Calculated properties

compound, symmetry, lab value, method, density ρ [g/cc], energy above the convex hull of competing phases [meV atom⁻¹], cohesive energy [eV per atom]
HfO2, No. 60, "HfO2 (phase not stated): density = 10.2 g/cm³, cohesive energy = 7.98 eV per atom (atomization enthalpy at 298 K, from measured heats, thermochemical cycle)", DFT (r2SCAN), 9.51, 27, 7.79